[r2SCAN] Co₆Fe₅Ga in Immm: volume scaling exponent of the magnetic moment = 0.31, bulk modulus of elasticity = 203 GPa
[r2SCAN] Cs₄O₁₂RbU₃ in Im3̄m: mean Bader atomic volume of cesium = 31.0 Å³, mean Bader atomic volume of rubidium = 22.1 Å³, mean Bader atomic volume of uranium = 14.6 Å³, mean Bader atomic volume of oxygen = 15.2 Å³
[r2SCAN] C₃Zr₄ in C2/m: stiffness coefficient c46 = -7.0 GPa
[HSE06] MgRb₆S₄ in P6₃mc: theoretical energy gap = 2.94 eV
[HSE06] C6H5BKN3 in P-1: theoretical energy gap = 5.84 eV
[r2SCAN+rVV10] ZnPt3O8 in R-3m: interband contribution to ε2 at 3 eV = 2.2, interband contribution to ε2 at 5 eV = 9.1
[r2SCAN shifted to the HSE06 gap] H₂O₁₄P₄RaSi in P1̄: long-wavelength refractive index = 1.60, high-frequency dielectric constant = 2.57, RI at 589 nm = 1.61, zero-frequency electronic birefringence Δn(0) = 0.038, refractive-index anisotropy at 589 nm = 0.039, constringence = 89
[r2SCAN+rVV10] ordered Hg₀.₄Cd₀.₆Se₀.₂S₀.₈ in I4̄m2: hole effective mass in the ab plane = 0.59 m₀, hole eff. mass (c direction) = 3.0 m₀
[r2SCAN] OZr₂ in P3̄1m: Zr 4d orbital occupancy per atom = 2.8, occupied Zr 4d band center relative to the Fermi level = -1.87 eV, O 2p orbital occupancy per atom = 4.8, occupied O 2p band center relative to the Fermi level = -6.86 eV
[r2SCAN shifted to the HSE06 gap] SnGeO3 in C2/c: refractive index at 589 nm for light polarized along b = 2.10, n (λ = 589 nm, E at 18° to a) = 2.15, refractive index at 589 nm at 32° to the c axis = 2.21
[r2SCAN+rVV10] GaI₄In₂Li in P2/m: average electron effective mass = 0.32 m₀
[r2SCAN+U] CdNpO₆Ra₂ in Fm3̄m: Cd 4d orbital occupancy per atom = 9.9, normalized first moment of the occupied Cd 4d projected density of states about the VBM = -6.61 eV, Np 6d orbital occupancy per atom = 1.8, normalized first moment of the occupied Np 6d projected density of states about the VBM = -3.24 eV, Np 5f orbital occupancy per atom = 3.6, normalized first moment of the occupied Np 5f projected density of states about the VBM = -1.49 eV